First-principles data

Compound; Space group; Theory; Remark; Formation energy per atom [eV atom⁻¹]
potassium hexabromotellurate; P4/mnc, tetragonal; PBE; -; -1.12
PdCo10Fe3; P3m1, trigonal; LDA; doubtful: it includes the strain energy of another functional's geometry; 0.10